formula  case  theory  remark  ΔEel for the reaction [eV]  reaction free energy at 200 °C with each gas at 1 bar [eV]  reaction free energy at 300 °C with each gas at 1 bar [eV]  reaction free energy at 400 °C with each gas at 1 bar [eV]
the reaction 2 Zn(C2H5)2(g) + MoO2F2(g) → Mo(s) + 2 Zn(C2H5)F(g) + C2H4(g) + 2 CO(g) + 3 H2(g)  -  r2SCAN+rVV10//rev-vdW-DF2  this method missed its lab check, putting depositions too far uphill  4.75  0.90  0.25  -0.41
reaction Ru(acac)2(CO)2(g) + 2 BH3(g) → Ru(s) + 2 BH2OC(CH3)(CHC(CH3)(O))(g) + 1/2 C2H4(g) + CO2(g)  acac: acetylacetonate  optB88-vdW//rev-vdW-DF2  this method missed its lab check, putting depositions too far uphill  -3.80  -3.86  -3.91  -3.95